DFT results

## 1T-platinum diselenide (P-3m1, #164)
vdW-DF-C09 results
bulk modulus: 64 GPa